First-principles data

Compound  Symmetry  Method  Lightness (L*)  Redness (a*)  b* (CIELAB color)  Colour coordinate C* (CIELAB)
BGaLa2Pd6  Pmmn, orthorhombic  r²SCAN  75  0.00  3  3
Ti4C2PS  P-6m2  r²SCAN  74  2  3  4
Ag2RhSc3  Cmmm, orthorhombic  r²SCAN  68  10  9  13
Co2IrPa  P4/mmm, tetragonal  r²SCAN  78  -2  0.00  2
Cu4InSn3Sr2  P-4m2, tetragonal  r²SCAN  78  4  15  16
Au3InLa2  Fmmm, orthorhombic  r²SCAN  79  -2  14  14
Ga3Y2Zn5  P-4m2, tetragonal  r²SCAN  80  0.00  1  1
NiSiTi4  P4/mcc, tetragonal  r²SCAN  77  4  0.00  4
Co3NiTi4  R-3m, rhombohedral  r²SCAN  73  2  -7  7
SiTeY2  R-3m, rhombohedral  r²SCAN+rVV10  66  2  3  4
MnCoSi2  P4/mmm  r²SCAN  73  5  8  9
Cu5GaSi  Cmcm  r²SCAN  83  3  2  3